{"compound": "ScCp2Cl adsorbed on Al/Sc-terminated Al3Sc(111)", "method": "rev-vdW-DF2", "shortest bond from adsorbate Cl to surface Sc [Å]": 2.52, "longest Sc-C bond length within the adsorbate [Å]": 2.50, "longest C-C bond length within the adsorbate [Å]": 1.42, "Sc-Cl bond length within the adsorbate [Å]": 2.54}